Calculated properties

crystal  system  functional  remark  adsorption energy prior to reaction, negative for binding [eV]  energy of reaction between isolated reactants and isolated products [eV]  reaction energy ΔE, separated reactants → adsorbed products (before desorption) [eV]  desorption energy E<sub>des</sub> (gaseous product) [eV]
hydroxylated monoclinic HfO<sub>2</sub>(-111) with 2.3×10¹⁴ cm⁻² terminal and 2.3×10¹⁴ cm⁻² bridging OH groups  reaction O-Hf(OtBu)3* + H2O → O-Hf(OH)(OtBu)2* + tBuOH (co-reactant's ligand exchange; following O-H* + Hf(OtBu)4 → O-Hf(OtBu)3* + tBuOH; the grafted Hf is bonded to two O of the surface), 1.31 nm² cell  HSE06-D3(BJ)//r2SCAN+rVV10  not checked against measurements  -1.27  -0.15  -1.43  1.29